{"formula": "SiCO₄", "sg": "C222₁", "case": "pressurized to 15 GPa", "xc": "DFT-PBE", "electron band mass [m_0]": 1.26}
{"formula": "Sn₂RbCsCl₆", "sg": "P4/mmm", "xc": "DFT (LDA)", "remark": "doubtful: the gap is so narrow that the bands may be inverted", "electron band mass [m_0]": 0.07}
{"formula": "TiZnLi₂H₈", "sg": "P1̄", "case": "under uniaxial strain of +3% in the [001] direction", "xc": "DFT-PBEsol", "remark": "doubtful", "electron band mass [m_0]": 1.34}
{"formula": "ScYBN₃", "sg": "Imm2", "xc": "DFT (r2SCAN)", "electron band mass [m_0]": 0.43}
{"formula": "ZnMg₃O₄", "sg": "R3̄m", "case": "pressurized to 6 GPa", "xc": "DFT-PBE", "electron band mass [m_0]": 0.32}
{"formula": "Nb₂ScYO₈", "sg": "P2", "case": "biaxially strained by -1.5% in the (001) plane", "xc": "DFT-PBEsol", "electron band mass [m_0]": 1.92}
{"formula": "NbS2Cl2", "sg": "C2/m", "case": "-3.6% uniaxial strain along [001], other dimensions held", "xc": "WC", "remark": "doubtful", "electron band mass [m_0]": 0.85}
{"formula": "Hf₂SnSiO₈", "sg": "Pmmm", "xc": "DFT-PBEsol", "electron band mass [m_0]": 0.38}
{"formula": "Sn₃MgO₄", "sg": "P4mm", "xc": "rev-vdW-DF2", "electron band mass [m_0]": 0.49}
{"formula": "NaZnHBr2", "sg": "Pmmm", "xc": "PBEsol+D3(BJ)", "electron band mass [m_0]": 0.63}
{"formula": "ZnSiS₃", "sg": "R3c", "xc": "PBE+D3", "electron band mass [m_0]": 0.16}
{"formula": "AlB5N6", "sg": "R32", "case": "+0.8% uniaxial strain along [11-20]", "xc": "GFN1-xTB (tight binding)", "electron band mass [m_0]": 1.26}
{"formula": "ScBi₂SbTe₆", "case": "two-dimensional (2D) nanosheet", "xc": "DFT-PBEsol", "remark": "doubtful", "electron band mass [m_0]": 0.24}
{"formula": "SrClI", "sg": "F4̄3m", "xc": "DFT (r2SCAN)", "electron band mass [m_0]": 0.62}
{"formula": "SnSi₃C₄", "sg": "Amm2", "xc": "DFT (r2SCAN)", "electron band mass [m_0]": 0.29}
{"formula": "Ga₂B₃N₃As₂", "sg": "Cm", "xc": "DFT-PBE", "electron band mass [m_0]": 0.39}
{"formula": "InAgClBr", "sg": "Amm2", "case": "under uniaxial strain of -0.5% in the [100] direction", "xc": "rev-vdW-DF2", "electron band mass [m_0]": 0.40}
{"formula": "GeBiSbTe4", "case": "sheet, +1.5% uniaxial strain along a shortest lattice vector", "xc": "DFT (LDA)", "remark": "doubtful: the gap is so narrow that the bands may be inverted", "electron band mass [m_0]": 0.10}
{"formula": "CdI2-type MgI₂", "case": "biaxially strained by +2% in the (0001) plane", "xc": "DFT (LDA)", "electron band mass [m_0]": 0.43}
{"formula": "MoWO6", "sg": "P4mm", "case": "+2.4% biaxial strain in the (110) plane", "xc": "DFT-PBEsol", "remark": "doubtful: the cells may differ in a second way, such as a distortion that only some of them made, so their differences needn't come from the stated change", "electron band mass [m_0]": 0.39}
{"formula": "MgGeO₃", "sg": "C2/m", "xc": "WC", "electron band mass [m_0]": 0.34}
{"formula": "SiGe₅N₈", "sg": "Pm", "case": "biaxially strained by -0.75% in the (001) plane", "xc": "DFT (r2SCAN)", "electron band mass [m_0]": 0.30}
{"formula": "AlSb", "sg": "F4̄3m", "case": "biaxially strained by +1.2% in the (111) plane", "expt.": "unstrained AlSb (F-43m): electron mass 0.3 m_e (approximate)", "xc": "DFT-PBE", "electron band mass [m_0]": 0.17}
{"formula": "TiHfSr₂O₆", "sg": "Amm2", "xc": "DFT-PBEsol", "electron band mass [m_0]": 2.27}
{"formula": "Bi₂Sb₂Se₃STe₂", "sg": "Cm", "xc": "PBEsol+D3(BJ)", "electron band mass [m_0]": 0.14}
{"formula": "AlB3N4", "sg": "Pmm2", "xc": "DFT (LDA)", "remark": "doubtful", "electron band mass [m_0]": 0.72}
{"formula": "vacancy-ordered double perovskite SnRb₂Cl₆", "case": "under uniaxial strain of +3% in the [110] direction", "xc": "DFT (r2SCAN)", "electron band mass [m_0]": 0.54}
{"formula": "K2CuSb", "sg": "Cmcm", "case": "+2% biaxial strain in the (001) plane", "xc": "DFT-PBE", "electron band mass [m_0]": 0.24}
{"formula": "B₁₂GeC₂", "sg": "Cm", "case": "under uniaxial strain of +1.2% in the [001] direction", "xc": "rev-vdW-DF2", "remark": "doubtful", "electron band mass [m_0]": 0.43}
{"formula": "ZnPbO2", "sg": "P4mm", "case": "-1% uniaxial strain along [100]", "xc": "rev-vdW-DF2", "remark": "doubtful", "electron band mass [m_0]": 0.71}
{"formula": "Ge₄SSe₂Te", "sg": "Pm", "case": "uniaxial [100] strain of +3.6%, laterally clamped", "xc": "rev-vdW-DF2", "remark": "doubtful", "electron band mass [m_0]": 0.23}
{"formula": "AlInSc₂N₄", "sg": "R3m", "case": "+1.5% (0001) biaxial strain, out-of-plane dimension fixed", "xc": "DFT-PBEsol", "electron band mass [m_0]": 0.44}